Calculated properties

HSE06 predicts that an N vacancy with added F near the interface of Al2O3 on GaN(0001) (1.5 Å into the GaN from interface 1, the Ga face, (0001), of GaN against Al2O3) (remark: one site in one model; this method missed its lab check) has a (+2/0) charge transition level above the VBM of GaN of 2.21 eV.